First-principles data

reaction Hf(MeCp)(NH2)* → Hf(NH2)* + (MeCp)* on Hf/N-terminated HfN(100)
functional: rev-vdW-DF2
Hf-C separation at the saddle point for the dissociating bond: 2.62 Å
imaginary frequency of the transition state (magnitude, rigid slab): 70 cm^-1
transition-state net Bader charge of the adsorbate: -0.40 e
ΔE_ZPE‡ for the forward reaction: -0.08 eV

the reaction Hf(MeCp)* → Hf* + (MeCp)* on Si-terminated HfSi(210) (axes b < c < a)
functional: rev-vdW-DF2
remark: a much lower path may exist
Hf-C separation at the saddle point for the dissociating bond: 3.35 Å
imaginary frequency of the transition state (magnitude, rigid slab): 68 cm^-1
transition-state net Bader charge of the adsorbate: -0.05 e
ΔE_ZPE‡ for the forward reaction: -0.05 eV